Computed values

monoclinic HfO2 (P21/c), Au on Hf's site, net spin 0 μB at charge -3 and 1 μB at charge -4; r²SCAN (remark: it has rearranged away from the named sites; one charge is never the lowest (negative U); such values missed their lab check); relaxation energy in charge state -3, from the equilibrium geometry of charge state -4: 1.88 eV; HR factor, q = -3, starting at the q = -4 geometry: 82; effective phonon frequency ħΩ for charge state -3 in the -3/-4 configuration coordinate diagram: 20 meV; effective phonon frequency ħΩ for charge state -4 in the -3/-4 configuration coordinate diagram: 17 meV